Calculated properties

When the dissociation of adsorbed Si2H6 into 2 adsorbed SiH3 on Mo(321) with 3.6 preadsorbed N(CH3)2 per nm² (in-plane cell area 1.11 nm²) is calculated with RPBE//rev-vdW-DF2 (remark: an adsorbed state may be short-lived; the layer rearranges into a higher form than its reference, and a lower one may exist; getting through the layer probably has a higher barrier; only an estimate, as no saddle converged), the reverse activation energy relative to the separately adsorbed products is 3.25 eV. We ran rev-vdW-DF2 on the reaction SiH3CH3* → CH3* + SiH3* on Si-terminated tetragonal MoSi2(112) precovered with 6.5 Br per nm² (in-plane cell area 1.24 nm²) (remark: this method missed its lab check on clean surfaces' barriers; the surface itself rearranges; the layer rearranges into a higher form than its reference, and a lower one may exist; the layer has a lower arrangement that the search missed) and found that its reverse activation energy relative to the separately adsorbed products is 2.52 eV. When the reaction SiH3Cl* → SiH3* + Cl* on Si-terminated IrSi(011) (axes b < a < c) precovered with 5.1 F per nm² (in-plane cell area 1.57 nm²) is calculated with RPBE//rev-vdW-DF2, the reverse activation energy relative to the separately adsorbed products is 2.43 eV and the saddle-point energy with respect to the gaseous reactant is 2.21 eV. When the reaction SiH4* + F* → SiH3* + HF* on Rh(111) precovered with 11.9 F per nm² (1.01 nm² cell) is calculated with optB88-vdW//rev-vdW-DF2 (remark: the same calculation in rev-vdW-DF2 missed its lab check on clean surfaces' barriers; an adsorbed state may be short-lived; a lower path, on which other bonds change too, may exist), the reverse activation energy relative to the separately adsorbed products is 2.64 eV. We ran optB88-vdW//rev-vdW-DF2 on the elementary step SiH4* → SiH3* + H* on the Si-precovered (15.8 per nm²) Si-terminated PtSi(011) surface, axes b < a < c (in-plane cell area 1.58 nm²) (remark: the same calculation in rev-vdW-DF2 missed its lab check on clean surfaces' barriers; the surface itself rearranges; the layer rearranges into a lower form than its reference; an adsorbed state may be short-lived; the search may have missed a lower arrangement of the layer) and found that its reverse activation energy relative to the separately adsorbed products is 2.05 eV. We ran optB88-vdW//rev-vdW-DF2 on the dissociation of adsorbed Al(CH3)2Cl into adsorbed Al(CH3)2 and Cl on Al/Ni-terminated NiAl(110) with 12.8 preadsorbed Al atoms per nm² (in-plane cell area 0.94 nm²) (remark: the same calculation in rev-vdW-DF2 missed its lab check on clean surfaces' barriers; an adsorbed state may be short-lived; the surface itself rearranges; further bonds break past the saddle) and found that its reverse activation energy relative to the separately adsorbed products is 0.15 eV. When the reaction Si2H6* + F* → SiH3SiH2* + HF* on Ru/Si-terminated CsCl-type RuSi(110) precovered with 12.3 F per nm² (in-plane cell area 0.97 nm²) is calculated with rev-vdW-DF2 (remark: this method missed its lab check on clean surfaces' barriers; the surface itself rearranges; the layer rearranges into a lower form than its reference; a pose with a barely broken bond is lower; an adsorbate has partly split; an adsorbed state may be short-lived; the layer has a lower arrangement that the search missed; may include a further rebuilding of the surface; only an estimate, as no saddle converged), the reverse activation energy relative to the separately adsorbed products is 1.25 eV. When the Al(CH3)3* → Al(CH3)2* + CH3* step on a mixed Al/Sc-terminated Al3Sc(111) slab carrying 4.3 co-adsorbed N(CH3)2 per nm² (in-plane cell area 1.16 nm²) is calculated with RPBE//rev-vdW-DF2 (remark: the saddle has no imaginary mode on a rigid slab; the layer rearranges into a higher form than its reference, and a lower one may exist; the barrier may be too low, as DFT didn't follow the whole path), the reverse activation energy relative to the separately adsorbed products is 1.50 eV and the saddle-point energy with respect to the gaseous reactant is 2.12 eV.